Q: What does r²SCAN give for lanthanum palladium platinum phosphide (La2PdPt3P4) (P-4m2)?
A: The cell volume per atom is 18.0 Å^3/atom.

Q: What does HSE give for TaCs2I2Cl4 (I4/mmm)?
A: The maximum absolute local magnetic moment on Ta (atomic-sphere integration) is 0.55 μ_B.

Task: estimate the r²SCAN result for Y2MnRu3 intermetallic (P63/mmc).
Answer: density of electronic states at εF 0.77 per eV per atom

Q: What does r²SCAN give for YCoSn3 intermetallic (I4mm)?
A: The E_f is -0.25 eV/atom.

Q: What does r²SCAN give for MgY2GeO6 (R-3)?
A: The closest Ge–O contact distance is 1.88 angstrom, the closest Mg–O contact distance is 2.04 angstrom and the closest Y–O contact distance is 2.23 angstrom.

Task: estimate the r2SCAN+rVV10 shifted to the HSE06 gap result for cesium samarium sulfide (CsSmS2) (P63/mmc).
Answer: static refractive index n(0) 2.18, electronic dielectric constant 4.76, refractive index n (λ = 589 nm) 2.28, Δn (long-wavelength limit) 0.064, birefringence at a wavelength of 589 nm 0.080 and Abbe number 15

Task: estimate the r2SCAN shifted to the HSE06 gap result for sodium iridium fluoride (NaIrF5) (C2/c).
Answer: static refractive index n(0) 1.61, electronic dielectric constant 2.58, refractive index n (λ = 589 nm) 1.66, Δn (long-wavelength limit) 0.014, birefringence at a wavelength of 589 nm 0.022 and energy at which direct absorption first reaches 1 per micrometre 2.39 eV

Q: What does r²SCAN give for manganese nickel arsenide (Mn2Ni9As) (P4/mmm)?
A: The real part ε1 of the complex permittivity for 633 nm light is -4.3 and the dielectric loss factor ε″ at 633 nm wavelength is 28.

Task: estimate the r²SCAN result for MnSe (P63mc).
Answer: manganese 3d occupation number per atom 5.3, centroid of the occupied Mn 3d PDOS (E_VBM = 0) -2.49 eV, selenium 4p occupation number per atom 5.1 and centroid of the occupied Se 4p PDOS (E_VBM = 0) -2.51 eV

Q: What does r²SCAN give for Ca2Mg3Ag2 intermetallic (C2/m)?
A: The EFG tensor eigenvalue Vzz for Ca is -1.21 ×10²¹ V/m², the Ca quadrupolar asymmetry parameter ηQ is 0.80, the magnitude of CQ(Ca) is 1.20 MHz, the highest NQR transition frequency for Ca is 0.239 MHz, the EFG tensor eigenvalue Vzz for Ag is 5.62 ×10²¹ V/m² and the Ag quadrupolar asymmetry parameter ηQ is 0.46.

Q: What does r²SCAN give for Ca3Y3AgS8 (R-3m)?
A: The EFG tensor eigenvalue Vzz for Ag is 1.68 ×10²¹ V/m², the Ag quadrupolar asymmetry parameter ηQ is 0.00, the EFG tensor eigenvalue Vzz for Ca is 1.20 ×10²¹ V/m², the Ca quadrupolar asymmetry parameter ηQ is 0.14, the magnitude of CQ(Ca) is 1.18 MHz and the highest NQR transition frequency for Ca is 0.252 MHz.

Task: estimate the r²SCAN result for Cr2CeSi2C (P4/mmm).
Answer: cerium 5d occupation number per atom 2.5, cerium 4f occupation number per atom 1.1, Ce 4f-band center vs. EF (occupied states) -0.80 eV, chromium 3d occupation number per atom 5.1, Cr 3d-band center vs. EF (occupied states) -2.62 eV and silicon 3p occupation number per atom 2.7

Q: What does r²SCAN give for HfPd2Zn2 intermetallic (C2/c)?
A: The spectral reflectance R(λ) at 450 nm is 49 %, the spectral reflectance R(λ) at 550 nm is 53 %, the spectral reflectance R(λ) at 633 nm is 57 % and the spectral reflectance R(λ) at 650 nm is 58 %.

Task: estimate the GW (G0W0 from r2SCAN) result for strontium tin oxide (Sr4Sn4O11) (Pm).
Answer: calculated minimum direct band gap 1.67 eV, renormalisation factor Z at the valence-band maximum 0.77, quasiparticle weight at the conduction band minimum 0.79, bandgap calculated with spin–orbit coupling (SOC) 1.02 eV and calculated smallest direct gap including spin–orbit coupling (SOC) 1.67 eV

Q: What does r²SCAN give for Ni2La2GeP (P-6m2)?
A: The position of the reflectivity dip is 670 nm and the reflectance at the dip minimum is 42 %.

Q: What does r²SCAN give for platinum ruthenium oxide (PtRuO4) (P21/c)?
A: The mean atoms-in-molecules (AIM) basin volume for Pt is 12.3 Å³, the mean atoms-in-molecules (AIM) basin volume for Ru is 10.7 Å³ and the mean atoms-in-molecules (AIM) basin volume for O is 10.3 Å³.